First-principles data

Within r²SCAN, GdAgSeS in P2$_{1}$ is found to have a maximum sphere-projected spin moment of 6.96 μB and a relative energy of the lowest-lying non-altermagnetic spin structure (lowest altermagnet taken as zero) of -1.3 meV per magnetic atom. Within r²SCAN, Ca$_{2}$Au$_{4}$Al$_{5}$ in Fmmm is found to have a plasma frequency of 4.04 eV, a root-mean-square Fermi velocity of 6.93 ×10⁵ m/s, a product of electrical resistivity ρ and carrier mean free path λ of 22.2 ×10⁻¹⁶ Ω m², an ω$_{p}$,min of 3.14 eV, a ħω_p (max) of 4.57 eV and a ρλ product along the best axis of 17.7 ×10⁻¹⁶ Ω m². NbVCTe$_{2}$ in P3m1 was studied in HSE, where its bandgap calculated with spin–orbit coupling (SOC) equals 0.00 eV. Hg$_{3}$HfO$_{2}$F$_{6}$ in R-3m was studied in r²SCAN+rVV10, where its electron DOS effective mass equals 0.38 m_e, its CB effective density of states at 300 K equals 5.9e+18 per cm³, its energy distance from the lowest conduction band to the next equals 4.27 eV, its effective mass of holes equals 2.5 m_e, its m*$_{DOS}$,h equals 6.5 m_e and its valence-band effective DOS at 300 K equals 4.2e+20 per cm³. YCr$_{6}$S$_{8}$ in R-3 was studied in r²SCAN, where its bulk-to-shear modulus ratio equals 1.93, its longitudinal wave speed c$_{L}$ equals 5.33 km s⁻¹, its transverse sound velocity equals 2.95 km s⁻¹, its average sound velocity equals 3.29 km s⁻¹, its Debye temperature θ$_{D}$ equals 374 K and its minimum lattice thermal conductivity equals 0.91 W/m·K. Within r²SCAN, YGaGe in P3m1 is found to have an Im ε$_{inter}$ at ħω = 0.5 eV of 67, an Im ε$_{inter}$ at ħω = 0.75 eV of 49, an Im ε$_{inter}$ at ħω = 1 eV of 35, an Im ε$_{inter}$ at ħω = 1.25 eV of 27, an Im ε$_{inter}$ at ħω = 1.5 eV of 23 and an Im ε$_{inter}$ at ħω = 2 eV of 18. Within r²SCAN+rVV10 shifted to the HSE06 gap, Ba$_{2}$NCl in R3m is found to have a calculated excess of the optical onset over the energy gap of 0.12 eV, a photon energy hν at the 10 per micron onset of direct absorption of 3.05 eV, a coefficient of direct absorption for 589 nm light of 0.00 per μm and a theoretical maximum power conversion efficiency of a 0.5 μm thick solar cell from direct absorption of 13.7 %. CaRhIr in Imma was studied in r²SCAN, where its ratio of absorption cross-section to particle volume for a small sphere suspended in water at wavelengths of 400 to 700 nm equals 12 μm²/μm³ and its ratio of absorption cross-section to particle volume for a small sphere suspended in water at wavelengths of 700 to 1350 nm equals 2.6 μm²/μm³. Within r²SCAN+rVV10, Rb$_{2}$YAcSe$_{4}$ in P2/m is found to have an effective electron mass in the b direction of 0.53 m_e, an electron effective mass m$_{e}$* at 2° from a of 0.54 m_e and an electron effective mass along a direction 2° from the reciprocal axis c* of 0.78 m_e. Pm2(CN2)S2 in C2/m was studied in r²SCAN, where its V$_{zz}$(S) equals -1.18 ×10²¹ V/m², its asymmetry parameter of the electric field gradient at S equals 0.66, its absolute value of the nuclear quadrupole coupling constant of sulfur equals 1.98 MHz and its S NQR frequency ν$_{NQR}$ (highest line) equals 1.06 MHz. Within r²SCAN, KSb(SO$_{4}$)$_{2}$ in P2$_{1}$/c is found to have an energy separation between the two highest valence bands of 0.00 eV. C17H18FeO in P1 was studied in r²SCAN+rVV10, where its Fe 3d PDOS per atom integrated over occupied states equals 6.7, its barycentre of the filled part of the Fe 3d band referenced to the valence band edge E$_{v}$ equals -0.61 eV, its H 1s PDOS per atom integrated over occupied states equals 0.7, its barycentre of the filled part of the H 1s band referenced to the valence band edge E$_{v}$ equals -6.55 eV, its C 2p PDOS per atom integrated over occupied states equals 2.8 and its barycentre of the filled part of the C 2p band referenced to the valence band edge E$_{v}$ equals -5.43 eV. Within r²SCAN, InNb4O5F in P4/mmm is found to have a colour parameter L* of 71, an a* coordinate in CIELAB color space of -3, a CIELAB yellow-blue coordinate b* of 17 and a C* (CIELAB color) of 17. CaYPt4Si4 in P4mm was studied in r²SCAN, where its density of states at the Fermi level with spin-orbit coupling equals 0.41 per eV per atom and its atomization energy per atom with SOC equals 5.61 eV per atom. Within r²SCAN+U, mottramite (PbCuVO$_{4}$(OH)) is found to have an AFM ordering temperature (T$_{N}$) of 9.2 K, a T$_{MF}$ of 15 K, a Weiss temperature θ$_{W}$ of -14 K, a magnon bandwidth W of 8.4 meV, a maximum spin wave speed c$_{max}$ of 3.3 km s⁻¹ and a spin-wave velocity along the slowest direction of 2.4 km s⁻¹. Within r²SCAN, Y4Ga6Al7 in Im-3m is found to have an Y 4d PDOS per atom integrated over occupied states of 2.4, an occupied Y 4d band center relative to the Fermi level of -2.57 eV, a Ga 4s PDOS per atom integrated over occupied states of 1.1, an occupied Ga 4s band center relative to the Fermi level of -6.58 eV, a Ga 4p PDOS per atom integrated over occupied states of 2.2 and an occupied Ga 4p band center relative to the Fermi level of -3.27 eV. BaRhSn$_{2}$Ge in I4mm was studied in r²SCAN, where its Ba 5p PDOS per atom integrated over occupied states equals 6.0, its occupied Ba 5p band center relative to the Fermi level equals -13.35 eV, its Rh 4d PDOS per atom integrated over occupied states equals 8.5, its occupied Rh 4d band center relative to the Fermi level equals -2.42 eV, its Sn 5s PDOS per atom integrated over occupied states equals 1.5 and its occupied Sn 5s band center relative to the Fermi level equals -7.09 eV. Within r²SCAN+rVV10, CsAg3Cl6 in P1 is found to have a Fermi-level DOS projected onto Ag 4d orbitals (per eV per Ag atom) of 0.11 and a Fermi-level DOS projected onto Cl 3p orbitals (per eV per Cl atom) of 0.091. CsCl-type NpTe was studied in r²SCAN+rVV10, where its DOS at E$_{F}$ equals 0.35 per eV per atom. BaPdZnGe$_{2}$ in I-4m2 was studied in r²SCAN, where its bulk modulus K equals 69 GPa. Within r²SCAN+rVV10, C$_{9}$H$_{16}$CuN$_{2}$O$_{7}$ in P-1 is found to have a V$_{zz}$(Cu) of -11.9 ×10²¹ V/m², an asymmetry parameter of the electric field gradient at Cu of 0.16, an absolute value of the nuclear quadrupole coupling constant of copper of 63.1 MHz and a Cu NQR frequency ν$_{NQR}$ (highest line) of 31.7 MHz. Within r²SCAN, Sr2Ir2Zn in Immm is found to have a V$_{zz}$(Sr) of -8.46 ×10²¹ V/m², an asymmetry parameter of the electric field gradient at Sr of 0.87, an absolute value of the nuclear quadrupole coupling constant of strontium of 62.4 MHz, a Sr NQR frequency ν$_{NQR}$ (highest line) of 9.73 MHz, a V$_{zz}$(Zn) of 8.77 ×10²¹ V/m² and an asymmetry parameter of the electric field gradient at Zn of 0.93. Within r²SCAN, Pr$_{2}$W$_{2}$O$_{9}$ in P2$_{1}$/c is found to have an energy separation between the two highest valence bands of 0.00 eV. Within r²SCAN, K$_{2}$Hg(NO$_{3}$)$_{2}$ in C2/m is found to have a volume of 20 Å³/atom.